compound, space group, case, theory, density of states within about 0.2 eV of the Fermi energy [states/eV per atom]
SrNiPb3, I4mm, same cell size and shape as SrNiGe3, r²SCAN-L, 0.236